* orthorhombic Pb2Cs2Cl3IBr2 in Pmm2: HSE06 hybrid DFT (remark: doubtful: it includes the strain energy of another functional's geometry) enthalpy of mixing ΔH_mix from the Pmmm end members Cs2Pb2Cl3Br3 and Cs2Pb2Cl3I3 9.110 meV/atom